Simulation summary

[r²SCAN] nitrogen incorporated in place of oxygen in the amorphous InGaZnO₄ network, charge +1, as N bonded to an O, with O bonded to In at 2.08 Å, In at 2.16 Å, and N bonded to Zn at 1.89 Å, In at 2.13 Å, In at 2.22 Å (remark: a learned potential made the glass): d_O-N = 1.565 angstrom, ω_max of the defect (harmonic, host fixed) = 751 cm-1, net Bader charge of that oxygen atom = -0.88 e, net Bader charge of that nitrogen atom = -0.93 e